## second intermediate in the aqueous cleavage of the In-O bond of [In(OH)3-OSi(OH)3]⁻ (a cluster model of a silicate of In) by HF, 3 further explicit waters, etchant at 1 mol/L, a path on which the metal first binds the new group; at this point: with the bond whole and a new group other than water on the metal
B3LYP-D4/C-PCM results
In-O distance (bond to the leaving group): 2.373 Å
In-F distance (new bond): 2.095 Å
angle between the new bond and the bond to the leaving group: 179 degrees

## gaseous In(OSiH3), name: (siloxo)indium
ωB97X-D3(BJ) results
In-O distance: 2.015 Å

## first transition state in the aqueous cleavage of the In-O bond of In(OH)2(H2O)-OZn(OH)(H2O)2 (a cluster model of an oxide of In, Ga, Zn or Sn, such as IGZO or ITO) by H2O2 (keeping its O-O bond), 3 further explicit waters, etchant at 1 mol/L, a path on which the metal first binds the new group; at this point: In-O forms
B3LYP-D4/C-PCM results
In-O distance (bond to the leaving group): 2.139 Å
magnitude of the imaginary frequency: 58 cm-1
In-O distance (forming bond): 3.047 Å
angle between the forming bond and the bond to the leaving group: 64 degrees

## the transition state in the aqueous cleavage of the In-O bond of InF2(H2O)-OIn(OH)2(H2O) (a cluster model of In2O3) by acid hydrolysis with H3O⁺, 3 further explicit waters, etchant at 1 mol/L, hydrolysis; at this point: In-O breaks
B3LYP-D4/C-PCM results
In-O distance (bond to the leaving group): 3.078 Å
magnitude of the imaginary frequency: 89 cm-1

## second transition state in the aqueous cleavage of the In-O bond of In(OH)2(H2O)-OIn(OH)2(H2O) (a cluster model of In2O3) by H2O2 (keeping its O-O bond), 3 further explicit waters, etchant at 1 mol/L, a path on which the metal first binds the new group; at this point: 2 H transfers
B3LYP-D4/C-PCM results
In-O distance (bond to the leaving group): 2.174 Å
magnitude of the imaginary frequency: 1194 cm-1

## gaseous InO⁻, singlet, anion of: indium monoxide
ωB97X-D3(BJ) results
In-O distance: 1.906 Å

## second transition state in the aqueous cleavage of the In-O bond of In(OH)2(H2O)-OGa(OH)2(H2O) (a cluster model of an oxide of In, Ga, Zn or Sn, such as IGZO or ITO) by HF, 3 further explicit waters, etchant at 1 mol/L, a path on which the metal first binds the new group; at this point: In-O breaks
B3LYP-D4/C-PCM results
In-O distance (bond to the leaving group): 3.039 Å
magnitude of the imaginary frequency: 127 cm-1

## gaseous In(OMe)2, name: dimethoxoindium
ωB97X-D3(BJ) results
In-O distance (center to ligand): 2.001 Å
O-In-O angle: 112 degrees